near-interface oxygen vacancy in a-Al2O3/a-In3GaZn2O8, 5.2 Å into the amorphous Al2O3 from interface 1, total charge 0, reaction: the O vacancy + H2 → 2 H on its cations by HISS (remark: one path at one site in one model; may include a change elsewhere in the stack; not checked against measurements) -> energy of the final state with respect to the neutral site plus free H2 -0.64 eV